Simulation summary

bare Mo(110) versus amorphous TiO2 with 4.1 OH per nm², initial uptake of tricarbonyl(cycloheptatriene)molybdenum with no inhibitor, precursor at 10 Pa
functional: transition-state theory on r2SCAN+rVV10 (no better than guessing on published processes)
remark: this method missed its lab check on sticking probabilities; first steps on ideal surfaces, not a film's selectivity; one patch of a glass that a learned potential made; the limits are for a further step that takes 1 s or no time; this approach missed its lab check on selectivity; uptake on Mo(110) may be too high
lower limit of the common logarithm of the Mo(110)-to-TiO<sub>2</sub> uptake-rate ratio at 150 °C: 2.1
lower limit of the common logarithm of the Mo(110)-to-TiO<sub>2</sub> uptake-rate ratio at 250 °C: 3.0
lower limit of the common logarithm of the Mo(110)-to-TiO<sub>2</sub> uptake-rate ratio at 350 °C: 3.5
upper limit of log10 of the uptake rate on Mo(110) over that on TiO<sub>2</sub> at 150 °C: 8.9
upper limit of log10 of the uptake rate on Mo(110) over that on TiO<sub>2</sub> at 250 °C: 10.9
upper limit of log10 of the uptake rate on Mo(110) over that on TiO<sub>2</sub> at 350 °C: 10.4